Simulation summary

Mn2Rh3Sb (space group P-3m1), (10-10) surface, 15.0 Å film
functional: r2SCAN
total magnetic moment per atom: 1.54 μB per atom

Cs2CuMnCl6 (space group I4/mmm, no. 139), (100) face, film 7.2 angstroms in thickness
functional: PBEsol
total magnetic moment per atom: 0.40 μB per atom

Cs4RuO4 (space group C2/m, no. 12), (010) face, film 9.9 angstroms in thickness
functional: LDA
total magnetic moment per atom: 0.22 μB per atom

PtPd2Ni4 (space group R3m, no. 160), (11-20) face, film 6.6 angstroms in thickness
functional: r2SCAN+rVV10
total magnetic moment per atom: 0.67 μB per atom

ScHfRuCo (space group P4mm, no. 99), (110) face, film 8.9 angstroms in thickness
functional: HSE06
total magnetic moment per atom: 0.22 μB per atom

Mg2FeGa3 (space group Cmcm, no. 63)
functional: HSE06
total magnetic moment per atom: 0.44 μB per atom

FeCr2Se4 (space group C2/m)
functional: HSEsol
total magnetic moment per atom: 1.43 μB per atom

CoTeO3 (space group Pnma), (001) surface, 10.5 Å film
functional: r2SCAN
remark: not the ground state
total magnetic moment per atom: 0.60 μB per atom

FePtCu2 (space group P4mm, no. 99), (110) face, film 9.5 angstroms in thickness
functional: v2-sregTM
total magnetic moment per atom: 0.81 μB per atom

Zr5FeZn4 (space group P4/mmm, no. 123)
functional: WC
total magnetic moment per atom: 0.06 μB per atom

KNaEuNbO5 (space group P4/nmm), (100) surface, 5.6 Å film
functional: HSE06
total magnetic moment per atom: 0.67 μB per atom

TiCoGe (space group P63mc, no. 186), (10-10) face, film 3.4 angstroms in thickness
functional: r2SCAN
total magnetic moment per atom: 0.52 μB per atom

Zr2TiGa2 (space group P4/mbm, no. 127), (101) face, film 11.6 angstroms in thickness
functional: HISS
total magnetic moment per atom: 0.50 μB per atom

W2Co3Pt4 (space group C2/m, no. 12), (110) face, film 10.3 angstroms in thickness
functional: r2SCAN
total magnetic moment per atom: 0.43 μB per atom

Heusler UNi2In, (110) face, film 9.0 angstroms in thickness
functional: PBEsol
total magnetic moment per atom: 0.41 μB per atom

LaNiO3 (space group C2/c, no. 15), (010) face, film 10.9 angstroms in thickness
functional: r2SCAN
total magnetic moment per atom: 0.20 μB per atom

RhCo2 (space group P4/nmm, no. 129), (100) face, film 5.2 angstroms in thickness
functional: optPBE-vdW
total magnetic moment per atom: 1.39 μB per atom

VTaO4 (space group P21/c, no. 14), (010) face, film 4.7 angstroms in thickness
functional: LDA
total magnetic moment per atom: 0.33 μB per atom

Ba2CrNbO6 (space group Fm-3m, no. 225)
functional: PBEsol
remark: not the ground state
total magnetic moment per atom: 0.30 μB per atom

PrCu2P2 (space group P4/nmm, no. 129)
functional: MS0
total magnetic moment per atom: 0.44 μB per atom

VCo6Ge6 (space group P6/mmm, no. 191), (10-11) face, film 3.7 angstroms in thickness
functional: PBEsol
total magnetic moment per atom: 0.38 μB per atom

Sr2Ni3 (space group P-3m1, no. 164), (10-10) face, film 7.0 angstroms in thickness
functional: HSE06
total magnetic moment per atom: 0.42 μB per atom

Mg2CuF8 (space group C2/m, no. 12)
functional: HSE06
total magnetic moment per atom: 0.09 μB per atom

Sc2FeRuCo4C2 (space group I4/mmm, no. 139)
functional: WC
total magnetic moment per atom: 0.19 μB per atom